Calculated properties

gaseous La(C12H24N3)3 (C12H24N3 has SMILES CC(C)N=C([N-]C(C)C)N1CCCCC1) (from the crystal with space group P-1, 2 formula units per primitive cell, hypothetical packing copied from the Ce analogue) was studied in rev-vdW-DF2, where its dipole moment equals 0.19 D and its mean La-N bond length equals 2.531 Å.
Within RPBE + transition-state theory with r2SCAN vibrations, the Mo vacancy at the Si-terminated MoSi2(112) surface (C11b structure) (outermost atoms shifted to the lowest-energy configuration found without enlarging the as-cut cell) (remark: the same calculation in r2SCAN missed its lab check on pure metals' adatoms; its lowest form is Si vacancy plus Mo vacancy plus Si adatom; a lower path may exist; a lower form of the defect may exist; may depend on the cell's size; may not be converged with the cell's size; this form of the face wouldn't be stable in equilibrium; an unusually large prefactor, for which the harmonic approximation is untested) is found to have a log10 of the defect's own diffusion coefficient in cm²/s at 300 °C (along [11-1]) of -35.9, a log10 of the surface mass-transport diffusivity δD in cm³/s at 100 °C (along [11-1], stoichiometric crystal) of -78.3, a log10 of the surface mass-transport diffusivity δD in cm³/s at 300 °C (along [11-1], stoichiometric crystal) of -53.1 and a log10 of the surface mass-transport diffusivity δD in cm³/s at 400 °C (along [11-1], stoichiometric crystal) of -46.1.
Within RPBE on r2SCAN geometries, an Sb atom dissolved interstitially in amorphous Ta39Al14N47 (optimized from starting points in the largest free-volume pockets, avg. over sites) (remark: the same calculation in r2SCAN missed its lab check; a learned potential made the glass; other atoms move most in some hops; single hops understate the barrier to diffusion) is found to have a barrier of the easiest single hop of 2.21 eV and a solution energy at the easiest hop's saddle (against bulk Sb) of 4.68 eV.
Within hybrid DFT (HSE06), an N vacancy near the interface of SiO2 on Si3N4 (model 2) (0.4 Å into the amorphous SiO2 from interface 2, at a site bonded to 3 Si) (remark: one site in one model; includes a wider rearrangement of the stack; the defect moves or rebonds away from this site; this method missed its lab check) is found to have a transition level above valence band of amorphous Si3N4 (+1/-1) of 2.42 eV, a transition level below conduction band of amorphous Si3N4 (+1/-1) of 2.02 eV, a transition level above valence band of amorphous SiO2 (+1/-1) of 5.05 eV and a transition level below conduction band of amorphous SiO2 (+1/-1) of 2.42 eV.
An O atom (bonded to 2 In and 1 Zn; 2.68 Å from the defect) at interstitial H (charge -1; as a hydroxyl; nearest metals Zn at 2.4 Å, Zn at 2.4 Å, Zn at 2.4 Å, Zn at 2.4 Å and In at 2.5 Å) in a-InZnO (In:Zn = 1:2) was studied in DFT (r2SCAN) (remark: not checked against measurements; a learned potential made the glass; it may ionize in a larger cell; metals trap two of the electrons, and in HSE06 such forms are almost never as stable as charge +1; without the cell's charged background, about 0.2 eV higher per unit of positive charge; with the core hole its sign may differ), where its initial-state O 1s binding-energy shift (relative to its element's mean in the defect-free film) equals -0.16 eV and its initial-state O 1s binding-energy shift (relative to the same atom without the defect) equals -0.08 eV.
Within ωB97M-V//r2SCAN+rVV10, the etch step CH3F(g) → CH3 (on 1 O) + F (on 2 Sr), with the surface's Ti-O parted (CH3F breaking its C-F bond) on pristine tetragonal SrTiO3(001) with SrO termination (1.21 nm² supercell) (remark: not checked against measurements) is found to have an adsorption energy before reaction (negative if bound) of -0.44 eV and a reaction energy (from the separated reactants to the product) of -1.67 eV.
Within DFT-PBEsol, Mn substituting for Si at the Σ11 (113)[1-10] symmetric tilt grain boundary in fluorite NiSi2 (one solute atom per 0.72 nm²) (remark: not checked against measurements) is found to have a segregation energy from a substitutional site in bulk NiSi2 (negative if bound) (most stable site) of -0.51 eV.
P-4m2 Si3Ge with 2.5×10²⁰ N atoms/cm³ occupying 2.08% of the Ge positions (ordered (non-random) alloy, ordered array of neutral dopants, undoped-host r2SCAN cell, site point group Cs, SOC off) was studied in TASK on r2SCAN geometries (remark: not checked against measurements; another form is close in energy, and other methods may prefer it), where its magnetic moment per dopant equals 1 μB, its magnetic moment on N equals 0.05 μB and its magnetic moment on N's neighbors equals 0.28 μB.
A surface Ru atom (bonded to 9 Ru, and to O and C of the adsorbate; level with the adsorbate-free surface's top heavy atom; one of 3 alike) beside intact adsorbed Cr(CO)6 on pristine ruthenium (0001) substrate (surface coverage 0.99 nm⁻²) was studied in r2SCAN+rVV10 (remark: at best metastable, as a reacted form is lower), where its shortest bond length Ru-Ru equals 2.55 Å, its longest bond length Ru-Ru equals 2.76 Å, its bond length Ru-O (to the adsorbate) equals 2.10 Å and its bond length Ru-C (to the adsorbate) equals 2.14 Å.
The band of the umbrella of GeH3 bonded to Si (mixed with the umbrella of GeH3 bonded to Ge; one mode per cell) at the reacting site after the step Ge2H6(g) → GeH3* + GeH3* (at the two atoms of one dimer (bare Si and bare Ge)) on otherwise H-passivated Si(001)-(2×1) surface (2.4 nm² surface cell) was studied in rev-vdW-DF2 (remark: the product may have lower forms), where its harmonic wavenumber equals 753 cm-1.
Within r2SCAN+rVV10, a near-interface Ga dangling bond backed by three As, HfO2 on GaAs(110) (1.0 Å into the GaAs from interface 2, the lower (110) face of GaAs against HfO2, total charge 0, reaction: Ga• + NH3 → Ga-NH2 + H) (remark: one path at one site in one model; the released atom ends up bonded, not free; not checked against measurements) is found to have an energy of the transition state relative to the neutral dangling bond alone and NH3 in the gas of 0.70 eV and an energy of the final state relative to the neutral dangling bond alone and NH3 in the gas of -0.24 eV.
Within DFT-PBEsol, an ordered alloy with Cr on 1 of 8 Ti sites in TiN (Fm-3m) (neutral Ti7CrN8 cell of symmetry Fm-3m, in tension along [100], other stresses relaxed) is found to have a true tensile stress (at 1% tensile strain) of 5.58 GPa, a true tensile stress (at 2.5% tensile strain) of 12.9 GPa, a true tensile stress (at 5% tensile strain) of 22.1 GPa, a true tensile stress (at 7.5% tensile strain) of 27.9 GPa, a true tensile stress (at 8.8% tensile strain) of 29.1 GPa and a true tensile stress (at 10% tensile strain) of 29.5 GPa.
The removal of one surface atom as InBr(g) on Br/InP(110) with 1.4 Br atoms nm⁻² adsorbed on the originally clean surface (1.47 nm² supercell) was studied in RPBE//r2SCAN+rVV10 (remark: not checked against measurements; an upper bound), where its removal energy (at the easiest site found, with any ligands taken from the surface) equals 1.44 eV.
a single W adatom on Ag(111) under 1.5% of biaxial compression was studied in r2SCAN+rVV10 (remark: not checked against measurements), where its hopping diffusion barrier in the easiest direction equals 0.033 eV.
Within DFT (r2SCAN), an interstitial metal atom, Zr, in a-SiN:H with hydrogen concentration of 20 at.% (for q = +3, averaged over cells with only the lowest-energy site of each counted) (remark: the glass is a bond-switching model) is found to have a Bader charge of Zr of 2.04 e and a net spin moment of 1 μB.
The vacancy-hydrogen pair (Va_O–H_i) in ordered Hf0.5Zr0.5O2 (Pc) (O site, 2 Hf + 2 Zr neighbours at a mean 2.19 Å, net moment 0 μB at charge -1 and 1 μB at charge -2, metastable form at charge -2) was studied in hybrid DFT (HSE06), where its mass-weighted displacement ΔQ between the charge states (-1/-2) equals 2.55 amu^½ Å and its largest displacement of an atom between the charge states (-1/-2) equals 0.30 Å.
In on Cd's site next to interstitial H in zinc-blende CdTe (F-43m) (charge 0, C3v symmetry, local vibrational mode: the 2nd highest of 3, a bend or wag of H across its bond to In, 2-fold degenerate) was studied in HSE06 at r2SCAN's lattice, where its harmonic wavenumber (64-site cell, one k-point) equals 571 cm-1.
SiH3SiHSiH3 adsorbed on Si-terminated C54-TiSi2(111) precovered with 3.9 (Cp) per nm² (supercell area of 1.82 nm²) was studied in optB88-vdW//rev-vdW-DF2 (remark: the same calculation in rev-vdW-DF2 missed its lab check on clean surfaces; the layer rearranges into a higher form than its reference, and a lower one may exist; the layer has a lower arrangement that the search missed; the clean surface's cell may differ in width), where its change in adsorption energy from the clean surface (positive if weaker) equals 1.68 eV.
Within ωB97M-V/C-PCM//B3LYP-D4, the aqueous cleavage of the Si-O bond of Si(OSiH3)(CH3)2-OSiH3 (a cluster model of a low-k organosilicate) by F⁻ (3 further explicit waters, etchant at 1 mol/L, associative path) (remark: this method missed its lab check; no saddle was found, so a constrained structure stands in for it; in ωB97M-V/SMD it lies below a neighboring minimum, so is no barrier from that side) is found to have a Gibbs energy of the first transition state relative to the separated reactants (Si-F forms, 25 °C) of 58.6 kJ/mol.
the gas-phase ion-pair formation e⁻ + AsH(NEt2)2 → As(NEt2)2⁺ + H⁻ + e⁻ was studied in B2GP-PLYP-D3(BJ)//ωB97X-D3(BJ) (remark: not checked against measurements), where its thermochemical threshold energy at 0 K equals 7.75 eV.
the gas-phase proton-transfer reaction SiH2I2 + CH3CH2OH → SiH2IOCH2CH3 + HI was studied in ωB97M-V//ωB97X-D3(BJ) (remark: this method missed its lab check on activation energies), where its activation enthalpy at 298 K (from separated reactants, singlet path) equals 15.9 kJ/mol.
Within r2SCAN molecular dynamics, the recoil ejection of MoCl from the surface of initially bare Mo(100), then modified (added Cl: 5.1 per nm²) (kick along the outward normal to the group MoCl as a whole with ligands that it shared with its neighbours, which has 9 Mo-Mo and 1 Cl-Mo bonds to the surface and whose Mo lies 2.12 Å below the highest atom, 0.79 nm² cell at 0 K, one trajectory after a recoil of 8.187 eV) is found to have a rise of the MoCl (at 176.04 fs) of 3.51 Å and a rise of the MoCl (at 229.62 fs) of 4.02 Å.
the Si_2Ge≡Ge• dangling bond with added Cl, near the SiO2/relaxed Si0.5Ge0.5(001) interface (in the Si0.5Ge0.5, 1.4 Å away from interface 1) was studied in HISS (remark: one site in one model; the site was built around H, so may be tight; a lower structure may be missing; not checked against measurements), where its binding energy (positive if bound) relative to a free Cl atom (charge 0 before and after) equals 2.86 eV, its binding energy (positive if bound) relative to a free Cl atom (Fermi level at the VBM of Si0.5Ge0.5) equals 2.72 eV, its binding energy (positive if bound) relative to a free Cl atom (Fermi level at mid-gap of Si0.5Ge0.5) equals 2.86 eV and its binding energy (positive if bound) relative to a free Cl atom (Fermi level at the CBM of Si0.5Ge0.5) equals 2.57 eV.
the aqueous equilibrium [Zr(C4H3O6)(OH)(H2O)3] ⇌ [Zr(C4H3O6)(OH)2(H2O)2]⁻ + H⁺ (ligand, in any protonation state: L-tartrate) was studied in r2SCAN-D4/SMD//B3LYP-D4 with no outer waters and a literature proton hydration energy (remark: the same calculation in ωB97M-V/SMD missed its lab check; the method's mean absolute error on like measurements is 4.0 log units), where its pKa at 25 °C equals 5.9.